DFT results

Calculations on a substitutional W dopant in diamond (carbon) (total magnetic moment 1 μB for q = -1 and 0 μB for q = -2, metastable configuration at q = -1) with DD-r²SCAN (remark: such values missed their lab check) yield a relaxation energy in charge state -1, from the equilibrium geometry of charge state -2 of 0.34 eV, a Huang–Rhys factor on the q = -1 potential energy surface, starting from the q = -2 structure of 10, an effective phonon energy at charge -1, -1/-2 configuration coordinate of 33 meV, a relaxation energy in charge state -2, from the equilibrium geometry of charge state -1 of 0.40 eV, a Huang–Rhys factor on the q = -2 potential energy surface, starting from the q = -1 structure of 12 and an effective phonon energy at charge -2, -1/-2 configuration coordinate of 35 meV.
With PBE0-D3(BJ)/SMD//B3LYP-D4, we obtain for In–P bond oxidation in In(OH)2(H2O)-PH2 (InP cluster model) by aqueous H2O2 (stepwise oxidation mechanism, 6 additional explicit waters, etchant concentration 1 mol/L) (remark: this method missed its lab check; includes the metal's uptake of water; the metal may hold too few waters) a G_rel of the reactant complex (RC) at 25 °C, with the infinitely separated reactants set to zero of -26.1 kJ/mol, a Gibbs free energy of the first transition state (In-O bond formation and 2 H transfers) relative to the separated reactants at 25 °C of 11.2 kJ/mol, an intermediate free energy referenced to the free reactants (bond not yet broken, entering group other than water bonded to the metal, 25 °C) of -7.7 kJ/mol, a ΔG(TS2) vs. separated reactants (P–O forming, In–P and O–O breaking, 25 °C) of 84.2 kJ/mol and a G_rel of the product complex (25 °C, reference: infinitely separated reactants) of -320.0 kJ/mol.
Calculations on an O atom (of a hydroxyl; neighbours Zn at 1.97 Å (which has 4 O), Zn at 2.07 Å (4 O), Zn at 2.08 Å (4 O); H at 0.973 Å; 0.97 Å from the defect) at interstitial H (charge +1; as a hydroxyl; nearest metals Zn at 2.5 Å, Zn at 2.5 Å, Zn at 2.5 Å, Zn at 2.8 Å and Zn at 2.8 Å) in amorphous Ga-Zn oxide (Ga:Zn = 1:2) with LAK on r²SCAN geometries (remark: such values missed their lab check; a learned potential made the glass) yield a ¹⁷O NMR quadrupolar coupling parameter C_Q of -6.00 MHz and an asymmetry parameter of the nuclear quadrupole interaction of 0.24.
Calculations on the conversion of adsorbed Ru(acac)2(CO)2 into adsorbed Ru(CH3C(O)CHC(CH2)O)(acac)(CO)2 plus adsorbed H on Ru(0001) covered beforehand with 23.9 B per nm² (1.59 nm² cell, acac: acetylacetonate) with harmonic transition-state theory on RPBE//rev-vdW-DF2 (remark: the surface itself rearranges; the search may have missed a lower arrangement of the layer; may be too fast, as any rise to the separated fragments isn't counted; the reactant is unbound in this method, so this means little) yield a log10(k_f/s⁻¹) at 200 °C of -2.2, a log10(k_f/s⁻¹) at 300 °C of 0.3 and a log10(k_f/s⁻¹) at 400 °C of 2.1.
With HSE, we obtain for Sc on the Si site in zirconium orthosilicate (I41/amd, no. 141) (remark: this charge state isn't settled) a nearest-neighbour Sc–O distance, charge state +3 of 1.89 Å, a Sc displacement from the ideal lattice site, charge state +3 of 1.72 Å, a nearest-neighbour Sc–O distance, charge state +2 of 1.89 Å, a Sc displacement from the ideal lattice site, charge state +2 of 1.41 Å, a nearest-neighbour Sc–O distance, charge state -1 of 1.89 Å and a Sc displacement from the ideal lattice site, charge state -1 of 0.00 Å.
With GGA-PBEsol, we obtain for Nd-doped, O-deficient tetragonal ZrO2 (P42/nmc) with Nd on 6.25% of cation sites and compensating vacancies on 1.56% of O sites (polar-phase (001) in-plane lattice, ε_∥ = 0%, this phase in its lowest-energy epitaxial orientation, single quasirandom Zr30Nd2O63 supercell) (remark: not checked against measurements) a shortest axis of the pseudocubic unit cell of 5.073 Å, an intermediate axis length of the pseudocubic unit cell of 5.102 Å and a long-axis lattice parameter of the pseudocubic cell of 5.279 Å.
Calculations on Ga-site Fe at the As core of the vacancy-type Frank partial dislocation in gallium(III) arsenide (F-43m, no. 216) (Burgers vector b = 1/3⟨111⟩, dislocation line ∥ ⟨110⟩, stacking fault plane (111), most stable core found, defect spacing along the line 16.0 Å) with HSE06 on r²SCAN geometries (remark: not checked against measurements) yield a most stable charge state at the dislocation core with the Fermi level at mid-gap of -1 e, an equilibrium charge state q in the bulk for E_F = E_VBM + E_g/2 of -1 e and a 0/-1 charge-state transition energy in the bulk crystal, away from the dislocation, referenced to the bulk valence band edge of 0.36 eV.
Calculations on Hf in place of one Zr atom 4.6 Å below the Si-terminated ZrSi2(021) surface (axes c < a < b) with BEEF-vdW on rescaled rev-vdW-DF2 geometries (remark: the same calculation in rev-vdW-DF2 missed its lab check on pure metals) yield a substitutional formation energy E_form (Hf supplied by solid hafnium, Zr removed to solid zirconium) of 0.26 eV.
Calculations on Pd on the Al site in aluminum nitride (charge -2, spin 1/2, about Cs symmetry, nucleus: Al with 4 N at 1.82 to 1.92 Å, 3.09 Å from the atom with the most spin) with HSE yield a ²⁷Al quadrupolar coupling constant of -6.85 MHz, a nuclear quadrupole coupling asymmetry η of 0.72, a net unpaired spin inside the atomic Voronoi polyhedron of 0.004 electrons, a site-projected net spin of s character (PAW sphere) of -0.001 electrons and an atomic d spin population ρ_d (PAW sphere) of 0.002 electrons.
With ωB97M-V//ωB97X-D3(BJ), we obtain for the pre-reactive complex for the oxidative addition reaction PtCl2(CO) + SiHCl3 → PtH(SiCl3)Cl2(CO) in the gas phase (S = 0) (remark: not checked against measurements) a ΔH(298 K) relative to separated reactants of -78.1 kJ/mol.
With HSE, we obtain for the complex formed by Ca on the Al site and Hf on the Al site in α-aluminum oxide (R-3c, no. 167) (charge +1, spin 1/2, about C1 symmetry, nucleus: Hf with 6 O at 2.00 to 2.07 Å, part of the defect, 5.35 Å from the atom with the most spin) (remark: the isotropic part lacks core polarization) a principal component of A(¹⁷⁷Hf) with the smallest absolute value of -0.11 MHz, an intermediate-magnitude principal value of the ¹⁷⁷Hf hyperfine tensor of -0.19 MHz and a principal component of A(¹⁷⁷Hf) with the largest absolute value of -0.20 MHz.
Calculations on Al on Hf's site next to interstitial Li in monoclinic HfO2 (P21/c) (charge +1, spin 1/2, about C1 symmetry, nucleus: O with 1 Al at 1.90 Å, 1 Li at 2.08 Å and 2 Hf at 2.08 to 2.17 Å, 2.63 Å from the atom with the most spin) with r²SCAN on HSE06 geometries (remark: in a test radical the isotropic part was over 25% off the all-electron value) yield an isotropic hyperfine interaction with the oxygen-17 nucleus of -3.67 MHz and an anisotropic ¹⁷O hyperfine coupling constant b (A∥ = a + 2b) of -3.54 MHz.
Calculations on SiH3N(CH3)2 adsorbed on Si-terminated IrSi(011) (axes b < a < c) precovered with 7.6 Si per nm² (1.57 nm² cell) with optB88-vdW//rev-vdW-DF2 (remark: the same calculation in rev-vdW-DF2 missed its lab check on clean surfaces) yield an adsorption energy (negative values indicate binding) of -1.02 eV.
With r²SCAN+rVV10, we obtain for a 4-atom gold cluster on the bare (110) surface of rutile TiO2 (most stable horizontal arrangement) (remark: depends on the slab's thickness) a smallest Au-Au separation within the cluster of 2.56 Å, a minimum distance to surface O atoms of 2.23 Å, a cluster charge by Bader (QTAIM) partitioning of 0.10 e, a sum of the Hirshfeld spin moments of the cluster atoms of 0.0 μ_B and an E_adh (vs. isolated cluster at its as-adsorbed geometry, positive if bound) of 3.36 eV.
With LAK on r²SCAN geometries, we obtain for an In atom (bonded to 5 O; 3.85 Å from the defect) at interstitial H (charge +1; as a hydroxyl; nearest metals In at 2.6 Å, In at 2.6 Å, In at 2.6 Å, In at 2.7 Å and Zn at 2.8 Å) in non-crystalline In-Zn oxide of metal composition In:Zn = 2:1 (remark: such values missed their lab check, which had only other elements; a learned potential made the glass; includes a lasting rearrangement of the glass) a ¹¹⁵In C_Q of 187 MHz.
With HSE06 ΔSCF on r²SCAN geometries, we obtain for a Cd-on-Te antisite in cadmium telluride (charge 0, atom: Cd with 4 Cd at 2.83 to 2.90 Å, part of the defect) (remark: such values missed their lab check, which had only other elements) an E_B(Cd 3d) − E_B(Cd 3d, perfect crystal) of 0.21 eV.